PBEsol gives a neutral Cu vacancy defect (site 3 of 4) in InCu<sub>3</sub>Ag in P-1 (30 atoms per supercell, pure elements as reference) an E<sub>f</sub> of 0.7 eV.
PBEsol gives Hf<sub>4</sub>SbAsP<sub>2</sub> in P-6m2 a lowest optical phonon frequency at Γ (imaginary shown as negative) of 80.12 cm⁻¹.
r2SCAN predicts that Cu substituting for Fe in L10 NiFe in P4/mmm (1 in 16) has a lattice parameter along the a axis of 2.521 Å, a c of 3.510 Å, a mean dopant–neighbour distance over the 12 closest atoms of 2.502 Å and a relative change in volume per atom of -0.023 %.
GAM gives the (010) SnZnCu<sub>2</sub>SeTe<sub>3</sub> surface in Cm (film thickness 4.2 Å) an electron affinity χ of 4.3 eV.
r²SCAN+D3(BJ)-ATM gives the (101) tetragonal scheelite VBiO<sub>4</sub> surface (film thickness 9.3 Å) a computed direct band gap of 2.893 eV.
LDA gives a film with its surfaces parallel to the (10-10) planes of AlCu<sub>5</sub> (~8 Å slab cut parallel to {11-20} of the hexagonal parent structure, with Ag occupying the outermost Cu sites) a density of states within about 0.2 eV of the Fermi energy of 0.327 states/eV per atom.
SevenNet-l3i5 (machine-learned potential) predicts that a substitutional Ag impurity at the Ge site in D019 Mn<sub>3</sub>Ge (1 out of 6) has a substitution energy of 2.6 eV.
LDA predicts that RbCsBr<sub>2</sub>F<sub>2</sub> in I4mm (remark: doubtful: it includes the strain energy of another functional's geometry) has a formation energy from the elements of -2.0 eV/atom.